compound & symmetry & theory & result \\
\hline
Mg$_{15}$Zr & P-6m2 & r²SCAN & shear modulus 22.4 GPa; Young's modulus E 57.3 GPa; lateral contraction ratio ν 0.28; density 2.10 g cm⁻³; bulk modulus of elasticity 43.1 GPa; A^U 0.50 \\
Li$_{2}$NiP$_{2}$O$_{7}$ & P2$_{1}$ & r2SCAN+U shifted to the HSE06 gap & energy at which direct absorption first reaches 1 per micrometre 5.94 eV; computed energy difference ΔE (absorption onset minus band gap) 0.06 eV; energy at which direct absorption first reaches 10 per micrometre 6.52 eV; α$_{direct}$ at λ = 589 nm 0.00 per μm; photovoltaic efficiency limit of a 0.5 μm film from direct optical transitions 0.0 % \\